Simulation summary

## monoclinic Nb2O13Se4 (100) (space group Pc, #7)
r2SCAN results
E_surf: 0.46 J/m^2

## Ca3GeO (space group Pnma)
r2SCAN results
BTE-calculated LTC along the a axis at 300 K using r2SCAN: 2.91 W/m-K
b-axis κ_l at T = 300 K obtained by solving the BTE with the r²SCAN functional: 2.66 W/m-K
c-axis κ_lat at 300 K from first-principles Boltzmann transport (r²SCAN): 2.98 W/m-K
Λ_50 at 300 K (phonon BTE, r2SCAN): 3.5 nm
isotopically pure average lattice thermal conductivity at 300 K (r2SCAN, BTE): 2.91 W/m-K
four-phonon scattering rate of heat-carrying phonons normalized to their total rate at 300 K (Boltzmann equation, r2SCAN functional): 15.2 %